We ran r2SCAN meta-GGA on Dy2Zn(SO4)2(TeO3)2 (P-1) and found that its hole band mass in a direction inclined at 3° to [100] is 1.9 mₑ, its hole effective mass at 15 degrees from the crystallographic c direction is 38 mₑ and its effective mass of holes at 2° to the ac-plane normal is 47 mₑ. We ran r²SCAN+rVV10 on Na₂Sr₂US₆ (C2/m) and found that its hole mass along an axis tilted 6° from [101] is 1.5 mₑ, its m_h* (∥ b) is 1.6 mₑ and its hole mass along an axis tilted 10° from [10−1] is 4.5 mₑ. We ran r2SCAN meta-GGA on Li₄Br₃F (Pmn2₁) and found that its hole mass along the a-axis is 1.7 mₑ, its hole eff. mass (c direction) is 4.4 mₑ and its m_h* (∥ b) is 6.3 mₑ. When YAt₂Br (C2/m) is calculated with r²SCAN+rVV10, the hole mass along an axis tilted 3° from [101] is 0.47 mₑ, the m_h* (∥ b) is 1.5 mₑ and the hole mass along an axis tilted 4° from [10−1] is 1.6 mₑ.